Calculated properties

Vacancy-assisted cobalt migration in NbSi2 in #180 (substitutional on the Si site, paired with V_Si) was studied in PBEsol on r2SCAN geometries (remark: the same calculation in r2SCAN missed its lab check), where its E_a for diffusion at constant c_v equals 0.59 eV.
Na migration by the vacancy mechanism in MoC in P-6m2 (on Mo's site, paired with a vacancy of Mo) was studied in RPBE on r2SCAN geometries (remark: the same calculation in r2SCAN missed its lab check), where its E_a for diffusion at constant c_v equals 2.31 eV.
Vacancy-assisted nickel migration in VN in #187 (on the V sublattice, in a pair with one V vacancy) was studied in PBEsol on r2SCAN geometries (remark: the same calculation in r2SCAN missed its lab check), where its E_a for diffusion at constant c_v equals 2.03 eV.
Vacancy-assisted scandium migration in Mo2C in #60 (substituting for Mo, with an Mo vacancy partner, cell setting a < c < b) was studied in DFT-r2SCAN (remark: this method missed its lab check), where its E_a for diffusion at constant c_v equals 2.57 eV.
Within DFT-r2SCAN, vacancy-assisted osmium migration in HfC in #225 (substitutional on the Hf site, paired with V_Hf) (remark: this method missed its lab check; a lower path may be missing) is found to have an E_a for diffusion at constant c_v of 3.94 eV.
Vacancy-assisted antimony migration in ScAl in #221 (substitutional on the Al site, paired with V_Al) was studied in PBEsol on r2SCAN geometries (remark: the same calculation in r2SCAN missed its lab check; the whole cell distorts, so it may depend on the cell's size; an upper bound), where its E_a for diffusion at constant c_v equals 2.21 eV.
Vacancy-assisted gold migration in ZrB2 in #191 (substitutional on the Zr site, paired with V_Zr) was studied in optB86b-vdW on r2SCAN geometries (remark: the same calculation in r2SCAN missed its lab check; may not be converged with the cell's size), where its E_a for diffusion at constant c_v equals 4.18 eV.
Within optB86b-vdW on r2SCAN geometries, vacancy-assisted chromium migration in ZrSi2 in #63 (on Zr's site, paired with a Zr vacancy, axes c < a < b) (remark: the same calculation in r2SCAN missed its lab check; may not be converged with the cell's size; an upper bound) is found to have an E_a for diffusion at constant c_v of 3.87 eV.
Vacancy-assisted cobalt migration in TaN in #189 (substitutional on the Ta site, paired with V_Ta) was studied in optB86b-vdW on r2SCAN geometries (remark: the same calculation in r2SCAN missed its lab check; may not be converged with the cell's size; a lower path may be missing), where its E_a for diffusion at constant c_v equals 3.62 eV.
Within PBEsol on r2SCAN geometries, vacancy-assisted osmium migration in ZrC in #225 (substitutional on the Zr site, paired with V_Zr) (remark: the same calculation in r2SCAN missed its lab check; a lower path may be missing) is found to have an E_a for diffusion at constant c_v of 3.22 eV.
Vacancy-assisted potassium migration in Ru2Al3 in #139 (substitutional on the Al site, paired with V_Al) was studied in RPBE on r2SCAN geometries (remark: the same calculation in r2SCAN missed its lab check; an upper bound), where its E_a for diffusion at constant c_v equals 0.88 eV.
Within RPBE on r2SCAN geometries, vacancy-assisted iridium migration in Ni2Al3 in #164 (substitutional on the Ni site, paired with V_Ni) (remark: the same calculation in r2SCAN missed its lab check) is found to have an E_a for diffusion at constant c_v of 2.85 eV.